KNaBi8O12I2 in Immm, #71 was studied in PBE (remark: doubtful: the cell and its end members may not have kept one structure), where its excess enthalpy over a mechanical mixture of P6/mmm KBi4O6I and P6/mmm NaBi4O6I equals 0.140 meV/atom.